Computed values

1. N replacing O near the amorphous SiO2/amorphous InGaZnO4 interface (structural model 2), 6.4 Å into the a-InGaZnO4 from interface 1: HISS (remark: one site in one model; shallow levels aren't counted; includes a wider rearrangement of the stack) stable charge state at the VBM of amorphous InGaZnO4 4 e, stable charge state at the CBM of amorphous InGaZnO4 -1 e